DFT results

Q: What does r2SCAN+rVV10 give for an adsorbed 2-atom W cluster on the clean hexagonal La2O3 (0001) facet (lowest-energy flat-lying configuration)?
A: The minimum W-W interatomic distance in the cluster is 2.16 angstrom, the shortest distance to a surface O atom is 2.05 angstrom, the Σq_Bader over the cluster atoms is 0.45 e, the net Hirshfeld spin moment of the cluster is 0.0 Bohr magnetons and the E_adh (vs. isolated cluster at its as-adsorbed geometry, positive if bound) is 3.69 eV.

Task: estimate the r2SCAN+rVV10 result for a 2-atom W cluster on bare monoclinic WO3(001) (lowest flat-lying form) (remark: an atom lies within the surface).
Answer: minimum W-W interatomic distance in the cluster 2.42 angstrom, shortest distance to a surface O atom 1.87 angstrom, Σq_Bader over the cluster atoms 2.82 e, net Hirshfeld spin moment of the cluster 0.7 Bohr magnetons and E_adh (vs. isolated cluster at its as-adsorbed geometry, positive if bound) 8.61 eV

Task: estimate the GGA-PBEsol result for W_3 cluster on the clean RuAl(110) surface (most stable 3D or vertical isomer).
Answer: minimum W-W interatomic distance in the cluster 2.31 angstrom, shortest distance to a surface Ru atom 2.40 angstrom, Σq_Bader over the cluster atoms -0.04 e, net Hirshfeld spin moment of the cluster 0.0 Bohr magnetons and E_adh (vs. isolated cluster at its as-adsorbed geometry, positive if bound) 9.75 eV